Simulation summary

r2SCAN meta-GGA gives Al2LuLaO6 (#121) a formation energy of -3.62 eV per atom.

DFT (PBE) gives Re2AuLiO8 (#82) (remark: doubtful: it includes the strain energy of another functional's geometry) a formation energy of -1.41 eV per atom.

DFT (PBEsol) predicts that Ni7Pt5Fe4 (#115) has a formation energy of -0.16 eV per atom.

rVV10 gives PbSiAs2 (#160) an a-axis lattice constant of 3.965 Å, a lattice parameter c of 26.35 Å, a density of 5.350 g/cm3 and an average nearest-neighbor distance of 2.507 Å.